Simulation summary

Within r²SCAN+rVV10, AgSbS₃ (space group R3̄, rhombohedral) is found to have a mean electron effective mass of 0.16 m_e. C₃₀H₃₄ (space group P1̄, triclinic) was studied in r²SCAN+rVV10, where its mean electron effective mass equals 2.80 m_e. Within r²SCAN, Sr₃MgGe₂O₈ (space group C2/c, monoclinic) is found to have a mean electron effective mass of 0.42 m_e. Within r²SCAN, La₃As₂O₇Cl (space group P4₂/mnm, tetragonal) is found to have a mean electron effective mass of 1.20 m_e. beta-CsCoO₂ was studied in r²SCAN+U, where its mean electron effective mass equals 38.00 m_e. Cs₂PbBr₃F (space group Immm, orthorhombic) was studied in r²SCAN+rVV10, where its mean electron effective mass equals 0.30 m_e. Within r²SCAN, GaSnIrS₂ (space group Cm, monoclinic) is found to have a mean electron effective mass of 0.33 m_e. norsethite barium magnesium carbonate (space group R3̄m, rhombohedral) was studied in r²SCAN, where its mean electron effective mass equals 0.92 m_e. Within r²SCAN, NaBCl4 (space group I-42m) is found to have a mean electron effective mass of 0.61 m_e. Within r²SCAN+rVV10, ordered Rb₀.₅Na₀.₅At (space group R3̄m, rhombohedral) is found to have a mean electron effective mass of 0.25 m_e. Within r²SCAN, indium(II) sulfide (space group I4/mmm, tetragonal) is found to have a mean electron effective mass of 0.34 m_e. Experimentally, InS (orthorhombic, Pnnm) has an electron mass of 0.4 m_e. Within r²SCAN+rVV10, FrAlPo₂ (space group C2/c, monoclinic) is found to have a mean electron effective mass of 0.44 m_e. CaCoRuO₆ (space group P312, trigonal) was studied in r²SCAN+U, where its mean electron effective mass equals 4.10 m_e. Within r²SCAN+U+rVV10, Rb2VCl4 (space group I4/mmm) is found to have a mean electron effective mass of 1.40 m_e. C3H10N2O3 (space group P21/c) was studied in r²SCAN+rVV10, where its mean electron effective mass equals 1.30 m_e. Within r²SCAN, RaNpO₃ (space group Imma, orthorhombic) is found to have a mean electron effective mass of 4.00 m_e. Within r²SCAN+rVV10, RbBiGeS₄ (space group P2₁/c, monoclinic) is found to have a mean electron effective mass of 0.61 m_e. CsGdCrS₃ (space group Cmcm, orthorhombic) was studied in r²SCAN+rVV10, where its mean electron effective mass equals 2.20 m_e. Within r²SCAN, perovskite strontium tantalum oxynitride (space group I4/mcm, tetragonal) is found to have a mean electron effective mass of 0.50 m_e. Sr(AsF₆)F (space group P1̄, triclinic) was studied in r²SCAN, where its mean electron effective mass equals 1.00 m_e. Within r²SCAN+rVV10, FrAmI₃ (space group Cmcm, orthorhombic) is found to have a mean electron effective mass of 0.51 m_e. RbCaTiBr₆ (space group C2/c, monoclinic) was studied in r²SCAN+U+rVV10, where its mean electron effective mass equals 19.00 m_e. ScTi₂VO₆ (space group P1, triclinic) was studied in r²SCAN+U, where its mean electron effective mass equals 6.10 m_e. Within r²SCAN, PrSbO₄ (space group P2₁/c, monoclinic) is found to have a mean electron effective mass of 0.49 m_e. Within r²SCAN+rVV10, NH₄TlCl₄ (space group I4₁/a, tetragonal) is found to have a mean electron effective mass of 0.81 m_e. C₁₅H₁₈O₂ (space group P1̄, triclinic) was studied in r²SCAN+rVV10, where its mean electron effective mass equals 3.30 m_e. Na₂SrThS₄ (space group P2/m, monoclinic) was studied in r²SCAN+rVV10, where its mean electron effective mass equals 0.88 m_e. Lu11Y5O24 (space group C2) was studied in r²SCAN, where its mean electron effective mass equals 0.49 m_e. C₁₆H₂₄Br₄N₂Zn (space group P1, triclinic) was studied in r²SCAN+rVV10, where its mean electron effective mass equals 9.90 m_e. RbLiPbO₃ (space group P2₁/m, monoclinic) was studied in r²SCAN, where its mean electron effective mass equals 0.48 m_e. Within r²SCAN+rVV10, Cs3Rb2NaCl6 (space group C2/m) is found to have a mean electron effective mass of 0.44 m_e. Co₂MnV₃(PO₄)₆ (space group P1, triclinic) was studied in r²SCAN+U, where its mean electron effective mass equals 16.00 m_e.